Simulation summary

PdY6Te5 (C2/m, No. 12) by r2SCAN+rVV10 -> partial DOS of Pd 4d states at E_F per eV and Pd atom 0.077, partial DOS of Y 4d states at E_F per eV and Y atom 0.49, partial DOS of Te 5s states at E_F per eV and Te atom 0.003, partial DOS of Te 5p states at E_F per eV and Te atom 0.058
GaFe4 (I4/m, No. 87) by DFT-r2SCAN -> (ρλ)_max (worst transport axis) 9.25 ×10⁻¹⁶ Ω m², degree of transport spin polarisation 76 %